First-principles data

SrMnSi (P4/nmm) | DFT-r2SCAN | stiffness coefficient c<sub>11</sub> 115 GPa | stiffness coefficient c<sub>12</sub> 6.8 GPa | stiffness coefficient c<sub>13</sub> 31.5 GPa | stiffness coefficient c<sub>33</sub> 60.6 GPa | stiffness coefficient c<sub>44</sub> 37.7 GPa | stiffness coefficient c<sub>66</sub> 44.5 GPa
V-W-Pd compound VWPd<sub>6</sub> (P-6m2) | DFT-r2SCAN | stiffness coefficient c<sub>11</sub> 342 GPa | stiffness coefficient c<sub>12</sub> 152 GPa | stiffness coefficient c<sub>13</sub> 134 GPa | stiffness coefficient c<sub>33</sub> 367 GPa | stiffness coefficient c<sub>44</sub> 58.0 GPa
O<sub>6</sub>PbSeW (P-1) | DFT-r2SCAN | stiffness coefficient c<sub>24</sub> -1.6 GPa | stiffness coefficient c<sub>25</sub> -0.1 GPa | stiffness coefficient c<sub>26</sub> 0.6 GPa | stiffness coefficient c<sub>34</sub> 1.9 GPa | stiffness coefficient c<sub>35</sub> -6.0 GPa | stiffness coefficient c<sub>36</sub> 1.0 GPa
HfZrTiPd4P4 (Pm) | DFT-r2SCAN | stiffness coefficient c<sub>44</sub> 76.5 GPa | stiffness coefficient c<sub>55</sub> 62.6 GPa | stiffness coefficient c<sub>66</sub> 86.5 GPa | stiffness coefficient c<sub>15</sub> 5.8 GPa | stiffness coefficient c<sub>25</sub> -7.0 GPa | stiffness coefficient c<sub>35</sub> 7.9 GPa
zinc vanadium oxide ZnV<sub>2</sub>O<sub>4</sub> (P1) | r2SCAN+U | stiffness coefficient c<sub>11</sub> 294 GPa | stiffness coefficient c<sub>12</sub> 138 GPa | stiffness coefficient c<sub>13</sub> 133 GPa | stiffness coefficient c<sub>22</sub> 286 GPa | stiffness coefficient c<sub>23</sub> 137 GPa | stiffness coefficient c<sub>33</sub> 302 GPa
strontium calcium bismuth oxide Sr<sub>2</sub>Ca<sub>2</sub>Bi<sub>2</sub>O (I4/mmm) | r2SCAN+rVV10 | stiffness coefficient c<sub>11</sub> 94.6 GPa | stiffness coefficient c<sub>12</sub> 30.8 GPa | stiffness coefficient c<sub>13</sub> 22.3 GPa | stiffness coefficient c<sub>33</sub> 86.6 GPa | stiffness coefficient c<sub>44</sub> 26.8 GPa | stiffness coefficient c<sub>66</sub> 51.3 GPa
NbSeCl3 (P2/c) | r2SCAN+rVV10 | stiffness coefficient c<sub>44</sub> 7.0 GPa | stiffness coefficient c<sub>55</sub> 9.7 GPa | stiffness coefficient c<sub>66</sub> 1.5 GPa | stiffness coefficient c<sub>15</sub> -1.1 GPa | stiffness coefficient c<sub>25</sub> -0.3 GPa | stiffness coefficient c<sub>35</sub> -7.9 GPa
Mn<sub>3</sub>Ni<sub>2</sub>O<sub>24</sub>P<sub>6</sub>V (P1) | r2SCAN+U | stiffness coefficient c<sub>24</sub> -9.3 GPa | stiffness coefficient c<sub>25</sub> -6.7 GPa | stiffness coefficient c<sub>26</sub> 22.9 GPa | stiffness coefficient c<sub>34</sub> -12.8 GPa | stiffness coefficient c<sub>35</sub> 22.6 GPa | stiffness coefficient c<sub>36</sub> 3.9 GPa
cobalt rhodium sulfide CoRh<sub>5</sub>S<sub>8</sub> (F-43m) | DFT-r2SCAN | stiffness coefficient c<sub>11</sub> 181 GPa | stiffness coefficient c<sub>12</sub> 74.5 GPa | stiffness coefficient c<sub>44</sub> 47.6 GPa
Zr-Nb compound ZrNb<sub>5</sub> (Cmmm) | DFT-r2SCAN | stiffness coefficient c<sub>11</sub> 185 GPa | stiffness coefficient c<sub>12</sub> 145 GPa | stiffness coefficient c<sub>13</sub> 116 GPa | stiffness coefficient c<sub>22</sub> 196 GPa | stiffness coefficient c<sub>23</sub> 118 GPa | stiffness coefficient c<sub>33</sub> 220 GPa
Y-Mg-Rh-Zn compound Y<sub>3</sub>Mg<sub>2</sub>Rh<sub>3</sub>Zn (Amm2) | DFT-r2SCAN | stiffness coefficient c<sub>44</sub> 33.8 GPa | stiffness coefficient c<sub>55</sub> 47.2 GPa | stiffness coefficient c<sub>66</sub> 45.2 GPa
magnesium palladium platinum boride MgPdPt<sub>2</sub>B (P4/mmm) | DFT-r2SCAN (remark: elastically unstable) | stiffness coefficient c<sub>11</sub> 338 GPa | stiffness coefficient c<sub>12</sub> 103 GPa | stiffness coefficient c<sub>13</sub> 115 GPa | stiffness coefficient c<sub>33</sub> 253 GPa | stiffness coefficient c<sub>44</sub> 6.1 GPa | stiffness coefficient c<sub>66</sub> -12.3 GPa